Simulation summary

- Fe5Co2Ni (space group Cmm2, No. 35), uniaxially strained by +2% along [100]: PET-OMat-S (machine-learned potential) mean atomic volume 11 Å3/atom